DFT results

Pb4Lu2O7 (Iba2)
functional: DFT-r2SCAN
density: 8.83 g/cm³
energy above competing phases: 47 meV/atom
cohesive energy: 5.27 eV/atom